Au2HPS4 (P1, triclinic) | r2SCAN | transverse speed of sound in a polycrystal 0.997 km/s | elastic Debye temperature 113.6 K
ordered WS1.25Se0.75 (P3m1, trigonal), P = 1 GPa | r2SCAN+D3(BJ) | volume 18 Å³ per atom
OsGa2 (I4/mmm, tetragonal) | r2SCAN | volume 14 Å³ per atom
barium azide (Fddd, orthorhombic) | SevenNet-0 (machine-learned potential) | lowest optical phonon at the zone centre (negative if imaginary) 61.29 cm⁻¹
PdMn8 (I4/mmm, tetragonal), in the PdNi8 lattice | PBEsol (remark: without LO-TO splitting) | highest zone-center phonon frequency 322 cm⁻¹
MgTiF6 (R-3) | HSE06 | calculated smallest direct gap 6.936 eV
TiV3 (P4/mmm, tetragonal) | AM05+SOC | density of states within about 0.2 eV of the Fermi level 2.021 states/eV per atom
Al2B3P4Sb (R3m, rhombohedral) | PBEsol | volume 16 Å³ per atom
LaIrSn3 (I4mm) | HSE06 (remark: without LO-TO splitting) | highest zone-center phonon frequency 223 cm⁻¹
Ta3Zn (Pm-3n, cubic) | HSE06 | calculated band gap 0.0 eV
CaPtP (I4_1md, tetragonal) | r2SCAN | density of states within about 0.2 eV of the Fermi level 0.317 states/eV per atom | Drude plasma energy (mean over directions) 4.108 eV | Drude plasma energy (in the basal plane) 4.279 eV | Drude plasma energy (along c) 3.743 eV | resistivity times mean free path, ρλ (mean over directions) 19.04 10⁻¹⁶ Ω m² | resistivity times mean free path, ρλ (in the basal plane) 16.79 10⁻¹⁶ Ω m²
SrLi2SiTe4 (I-42m, tetragonal), (001) in-plane biaxial strain of +0.8% | PBEsol | energy relative to the unstrained cell 0.614 meV/atom | mean in-plane stress, positive in tension 0.421 GPa
ordered RbCaP0.5As0.5 (P4mm, tetragonal) | PBEsol | static dielectric constant 13
MgGaAlSeS2Te (P1, triclinic), (001) in-plane biaxial strain of -0.8% | PET-OMat-S+D3(BJ) (machine-learned potential) | volume 25 Å³ per atom
HfSnGe2O8 (C2/m, monoclinic) | r2SCAN | lowest optical phonon at the zone centre (negative if imaginary) 93.10 cm⁻¹ | mean lattice thermal conductivity at 300 K with a single isotope of each element 18.12 W/(m K)
LaNi2Ga2 (I4/mmm, tetragonal) | revTPSS (remark: doubtful: it includes the strain energy of another functional's geometry) | formation energy -0.5 eV per atom
Pd2Cu (P6_3/mmc, hexagonal) | PBEsol | volume 14 Å³ per atom
KRbLi2ZrTe4 (P2, monoclinic) | WC | hole mass (harmonic mean over directions) 0.608 m_e
SrIn4Bi2 (C2/m) | HSE06 | formation energy -0.2 eV per atom
ordered MgS0.8Te0.2 (I-4m2, tetragonal), (001) in-plane biaxial strain of +2.25% | PBEsol | volume 25 Å³ per atom
Mg4NiTl (I422, tetragonal) | r2SCAN+rVV10 | formation energy 0.0 eV per atom
CaZnAgIn (F-43m, cubic) | r2SCAN | density 6.527 g/cm³ | mean distance to the nearest neighbour 3.004 Å | lattice constant a 6.938 Å | mean distance from the Zn site to its 8 nearest neighbours 3.004 Å
ordered Ga0.5Al0.5P (P-4m2, tetragonal) | PBEsol | energy relative to the R3m structure 1.17 meV/atom
LaCo4Al3 (R-3m, rhombohedral), in the LaPt4Al3 lattice | HSE06 | density of states within about 0.2 eV of the Fermi level 0.827 states/eV per atom
Rb2PbF2Cl2 (I4/mmm) | r2SCAN | volume 28 Å³ per atom
Li4RaSb2 (R-3m, rhombohedral), (0001) in-plane biaxial strain of -1% | r2SCAN | energy relative to the unstrained cell 1.302 meV/atom | mean in-plane stress, positive in tension -0.823 GPa
calcium thioaluminate (P-42m, tetragonal) | MACE-MPA-0 (machine-learned potential) | volume 25 Å³ per atom
Fe3Pd2 (I4/mmm) | rMS-RPBEl | net magnetic moment 1.8 μB per atom
LaMoO4 (C2/c) | HSE06 | net magnetic moment 0.2 μB per atom
Sr2Mn2OSe2F2 (I4/mmm, tetragonal) | HISS | net magnetic moment 0.0 μB per atom
TlAuI2 (C2/m, monoclinic), uniaxial strain ε = +1% along [001] | r2SCAN | calculated band gap 2.1 eV
TiSn3S3Se5 (P3m1, trigonal) | rVV10 | formation energy -0.6 eV per atom